{"compound": "MnAu7", "space_group": "I4/mmm", "system": "neutral antisite Mn on the Au sublattice (site 2 of 3), 32-atom cell, Au-rich", "method": "PBEsol", "defect formation energy [eV]": -0.03}